Task: estimate the HSE06 result for an ordered In₀.₅Ga₀.₅S₀.₅Se₀.₅(1 0 0) slab (#31) (5.8-Å-thick slab).
Answer: calculated band gap 1.22 eV

Task: estimate the LDA result for a HgPb₅Te₆(0 1 0) slab (#12) (20.3-Å-thick slab) (remark: doubtful: the gap is so narrow that the bands may be crossed or inverted).
Answer: calculated band gap 0.07 eV

Task: estimate the SCAN+rVV10 result for Ag₂HgS₃SeSi (#8).
Answer: calculated band gap 0.56 eV

Q: What does rMS-RPBEl give for an Ag₃Mg₂Sc₂(0001) slab (#166) (14.2-Å-thick slab)?
A: The calculated band gap is 0.00 eV.

Task: estimate the HSE06 result for BeHg₃S₄ (#215).
Answer: calculated band gap 1.38 eV

Q: What does HISS give for a Ga₂SnSrZn(1 0 0) slab (#44) (6.7-Å-thick slab)?
A: The calculated band gap is 0.00 eV.

Task: estimate the PBEsol result for a (001) film of Hf2Sn (about 14 Å thick).
Answer: calculated band gap 0.00 eV

Task: estimate the HSE06 result for CaMgSb (#139).
Answer: calculated band gap 0.00 eV

Q: What does HISS give for a Ga₂Pd₆Sc(1 0 0) slab (#12) (7.6-Å-thick slab)?
A: The calculated band gap is 0.00 eV.

Q: What does HISS give for a (100)-oriented slab of AuBr₃K (about 11 Å thick, orientation given in the ordered crystal's axes, with iodine in place of the outermost bromine)?
A: The calculated band gap is 1.04 eV.

Task: estimate the HSE06 result for a Ca₂Ga₂LaZn₂(112̄0) slab (#166) (6.6-Å-thick slab).
Answer: calculated band gap 0.00 eV

Q: What does HSE12s+SOC give for BaGePRh₂ (#107)?
A: The calculated band gap is 0.00 eV.